Computed values

compound & space group & theory & result \\
\hline
RbAmPo2 & R-3m & r²SCAN+rVV10 & mean Rb Bader volume 30.7 Å³; mean Am Bader volume 24.7 Å³; mean Po Bader volume 54.7 Å³ \\
Cs2ZnZrS4 & Fddd & r²SCAN+rVV10 & number of electrons in occupied 5p states per Cs atom 6.0; mean energy of the filled cesium 5p states measured from the valence band edge -7.39 eV; number of electrons in occupied 3d states per Zn atom 10; mean energy of the filled zinc 3d states measured from the valence band edge -5.78 eV; number of electrons in occupied 4d states per Zr atom 2.9; number of electrons in occupied 3p states per S atom 4.9 \\
Ba2Pt3RuO12 & R-3m & DFT-r2SCAN & magnitude of CQ(Ru) 33.8 MHz; highest-frequency Ru NQR line 10.2 MHz \\
CaCu3Al2 & Cmmm & DFT-r2SCAN & volume per atom 16 Å^3/atom \\
MgAg3Al2 & P63/mmc & DFT-r2SCAN & perceptual lightness L* 87; a* (CIELAB colour) 3; b* coordinate in CIELAB colour space -3; C*ab 4 \\
Na2LiRhO4 & P2/m & DFT-r2SCAN & m*h,b 1.1 mₑ; hole effective mass along a direction 2° from [101] 4.2 mₑ; hole effective mass along a direction 6° from [10−1] 10 mₑ \\
K8HI4Br3 & R-3m & r²SCAN+rVV10 & computed VBM–CBM gap 4.0 eV \\
Rb3GdBr2Cl4 & C2 & r²SCAN+rVV10 & mean energy of the filled bromine 4p states measured from the valence band edge -0.57 eV; number of electrons in occupied 3p states per Cl atom 5.6; mean energy of the filled chlorine 3p states measured from the valence band edge -1.25 eV \\
C15H14FeO4 & Cc & r²SCAN+rVV10 & number of electrons in occupied 2p states per O atom 4.4; mean energy of the filled oxygen 2p states measured from the valence band edge -4.50 eV \\
PaRuPt2 & P4/mmm & DFT-r2SCAN & real relative permittivity (n² − k²) at 633 nm 11; ε2 at 633 nm 18 \\
Cr4Ga2CN & P-3m1 & DFT-r2SCAN & bulk resistivity times mean free path along the axis where the product is largest 47.0 ×10⁻¹⁶ Ω m² \\
LaBiTe & P4/nmm & r²SCAN+rVV10 & volume per atom 33 Å^3/atom \\
Mg2CuAu4In & R-3m & DFT-r2SCAN & bulk resistivity times mean free path along the axis where the product is largest 11.9 ×10⁻¹⁶ Ω m² \\
Ba4GaON3 & Pbca & DFT-r2SCAN & number of electrons in occupied 5p states per Ba atom 5.9; mean energy of the filled barium 5p states measured from the valence band edge -12.53 eV; number of electrons in occupied 4s states per Ga atom 0.9; mean energy of the filled gallium 4s states measured from the valence band edge -7.53 eV; number of electrons in occupied 4p states per Ga atom 1.3; mean energy of the filled gallium 4p states measured from the valence band edge -2.87 eV \\
ThFe4P12 & Im-3 & DFT-r2SCAN & non-SOC r2SCAN band gap 0.78 eV \\
CuPtO3 & Cmmm & DFT-HSE06 & computed VBM–CBM gap 2.0 eV \\
BaMgGa & P-62m & DFT-r2SCAN & number of electrons in occupied 5p states per Ba atom 5.9; band center ε_5p − EF of occupied Ba states -13.66 eV; number of electrons in occupied 4s states per Ga atom 1.7; band center ε_4s − EF of occupied Ga states -5.66 eV; number of electrons in occupied 4p states per Ga atom 3.3; band center ε_4p − EF of occupied Ga states -1.14 eV \\
Sc3Fe & Pnma & DFT-r2SCAN & computed VBM–CBM gap 0.0 eV \\
BaPdSb & P63/mmc & r²SCAN+rVV10 & interband part of Im ε(ω) at a photon energy of 0.5 eV 2.3; interband part of Im ε(ω) at a photon energy of 0.75 eV 12; interband part of Im ε(ω) at a photon energy of 1 eV 21; interband part of Im ε(ω) at a photon energy of 1.25 eV 7.0; interband part of Im ε(ω) at a photon energy of 1.5 eV 5.3; interband part of Im ε(ω) at a photon energy of 2 eV 9.5 \\
Na2YPaTe4 & P2/m & r²SCAN+rVV10 & volume per atom 31 Å^3/atom \\
RbAg5S3 & P-62c & DFT-r2SCAN & non-SOC r2SCAN band gap 0.88 eV \\
ZrPd2 & I4/mmm & DFT-r2SCAN & Bader partial charge averaged over Zr sites 1.74 e; Bader partial charge averaged over Pd sites -0.87 e \\
MgCo4Ga11 & P2/m & DFT-r2SCAN & mean Mg Bader volume 6.0 Å³; mean Co Bader volume 13.8 Å³; mean Ga Bader volume 16.8 Å³ \\
Tl2HgBr8 & C2/m & r²SCAN+rVV10 & electron density-of-states effective mass 0.38 mₑ; Nc at 300 K 5.9e+18 per cm³; energy separation between the two lowest conduction bands 0.40 eV; mh 1.8 mₑ; mh* (DOS) 4.7 mₑ; effective density of states in the valence band at 300 K 2.6e+20 per cm³ \\